r2SCAN meta-GGA gives the neutral V_Ca defect in Ca3Ni4Ga4 (I-43m) (Ca-rich) an E_form of 2.21 eV.
r2SCAN meta-GGA predicts that the (01-12) face of Mg2PtZn3 (R-3m) (outermost layer half a plane of Zn, subsurface Mg) has a surface energy per unit area of 1.26 J/m2.
r²SCAN+rVV10 predicts that the (110) face of Ag2InAlTe4 (I-4) (outermost layer Te, subsurface AgIn, from the bulk band edges) has an ionization potential of 5.29 eV.
HSE06 hybrid DFT predicts that Te4O9 (R-3) has a calculated 1L band gap of 4.18 eV.
HSE06 hybrid DFT gives the (01-12) face of NaMn(CN)3 (R-3) (outermost layer Na (out of NaC), subsurface N, C (out of NaC) and N, from the bulk band edges) an ionization potential of 6.53 eV.
r²SCAN+rVV10 gives TlCaVO4 (P2_1/m) an electron affinity of the monolayer of 2.26 eV, a vertical distance between the top and bottom atoms of a layer of 5.63 Å, a basal spacing of the crystal of 7.03 Å and a d_min (interlayer, atom to atom) of 3.02 Å.
r²SCAN with HSE06 band edges gives the F_O defect in NaNO (P2_1/c) (site 4e at 0.03 0.15 0.86, in equilibrium with the phases into which the crystal would decompose) a defect formation energy at mid-gap of 1.78 eV.
r²SCAN+rVV10 with HSE06 band edges gives F on O's site in Pd(NO3)2 (P21/c) (site 4e at 0.03 0.19 0.21, in equilibrium with the phases into which the crystal would decompose) (remark: further charges may be stable) a defect formation energy at mid-gap of 1.48 eV.
r²SCAN with HSE06 band edges gives the Ag_i defect in B-tantala (in the growth that favours it most) (remark: further charges may be stable) a defect formation energy at mid-gap of 1.68 eV.
r²SCAN+rVV10 with HSE06 band edges predicts that the V_Sb defect in InSbS (C2/m) has an unpaired electron number in the q = 0 state of 1, an unpaired electron number in the q = -1 state of 0.00 and an unpaired electron number in the q = -3 state of 0.00.
r2SCAN meta-GGA gives the (10-10) face of MgAl2Si2 (P-3m1) (outermost layer half a plane of Mg, subsurface AlSi) an E_vac − EF of 3.69 eV.
r2SCAN meta-GGA gives the (001) face of Mn8N (I4/mmm) (outermost layer Mn4N, subsurface Mn) an E_vac − EF of 3.64 eV.
HSE06 hybrid DFT gives the Si_Ga defect in Ag2Ga2Te3Se (C2) a (+/0) defect level above the top of the valence band of 1.25 eV and a (+/0) defect level below the bottom of the conduction band of 0.01 eV.
r²SCAN with HSE06 band edges gives Cr on Ga's site in Ga4SnO7 (Pmn21) (site 4b at 0.24 0.68 0.02) (remark: further charges may be stable) an unpaired electron number in the q = +2 state of 1, an unpaired electron number in the q = +1 state of 2, an unpaired electron number in the q = 0 state of 3 and an unpaired electron number in the q = -1 state of 4.
r²SCAN+rVV10 with HSE06 band edges gives the Ag_In defect in chalcopyrite silver indium telluride (in the growth that favours it most) an E_f(q = 0, EF = E_VBM) of 1.30 eV, an E_f(q = -1, EF = E_VBM) of 1.42 eV and an E_f(q = -2, EF = E_VBM) of 1.86 eV.
HSE06 hybrid DFT gives P on Si's site in γ-Si3N4 (Fd-3m) (site 8a at 0.12 0.12 0.12) a (+/-) defect level above the top of the valence band of 4.24 eV and a (+/-) defect level below the bottom of the conduction band of 0.51 eV.